DFT results

Ba<sub>2</sub>GeSi, thin (010)-oriented layer, ~8 Å thick, indexed on the ordered crystal's axes, outermost Si replaced by Sb / PBE / work function Φ 3.17 eV
FeLaSi (P4/nmm), (100) face, film 4.0 angstroms in thickness / r²SCAN+rVV10 (remark: doubtful: it includes the strain energy of another functional's geometry) / surface energy σ 1.35 J m⁻²
IF<sub>3</sub> (Cmc2<sub>1</sub>) / LDA (remark: doubtful) / calculated electronic band gap 1.31 eV
Zn<sub>2</sub>SeTe (R3m), (11-20) face, film 4.1 angstroms in thickness / PBE+D3 / conduction band minimum below the vacuum level 2.58 eV